Computed values

crystal & space group & case & method & remark & result \\
\hline
AgP3O8 & C2/m & Cd substituting for Ag, 1 in 4 & r2SCAN+D3(BJ) & doubtful: it relaxed to a cell whose proportions differ from the given one's by over 8% & net magnetic moment of the simulation cell (spin only) 1 μ_B; largest on-site spin moment 0.330 μ_B \\
uranium oxysulphide (UOS) & #129 & bromine substituting for sulfur, 1 in 8 & PBEsol+U & - & net magnetic moment of the simulation cell (spin only) 16.47 μ_B; largest on-site spin moment 2.078 μ_B \\
K3Cd3OCl8 & #1 & close pair & TASK & - & net magnetic moment of the simulation cell (spin only) 2 μ_B; largest on-site spin moment 0.851 μ_B \\
LaSi2TaO8 & #82 & chlorine substituting for oxygen (site 2 of 2), 1 in 32 & DFT-r2SCAN & - & net magnetic moment of the simulation cell (spin only) 1 μ_B; largest on-site spin moment 0.367 μ_B \\
intermetallic Co5Pt2Pd & #139 & gold substituting for cobalt (next to 6 Co, 2 Pd and 4 Pt), 1 in 20 & DFT-r2SCAN & doubtful: the cells may differ in a second way, such as a distortion that only some of them made, so their differences needn't come from the stated change & net magnetic moment of the simulation cell (spin only) 42.78 μ_B \\
half-Heusler TiPtGe & F-43m & Mo substituting for Ge, 12.5% Mo & r2SCAN+D3(BJ)-ATM & - & net magnetic moment of the simulation cell (spin only) 2 μ_B; largest on-site spin moment 1.162 μ_B \\
ordered Mg0.25Hg0.25Zn0.5Se & #121 & bismuth substituting for selenium, 1 in 16 & DFT-r2SCAN & doubtful & net magnetic moment of the simulation cell (spin only) 0.333 μ_B; largest on-site spin moment 0.086 μ_B \\
intermetallic HfTaFe4 & #216 & neutral hafnium vacancy, 24-atom cell & mBEEF & doubtful & net magnetic moment of the simulation cell (spin only) 28.7 μ_B \\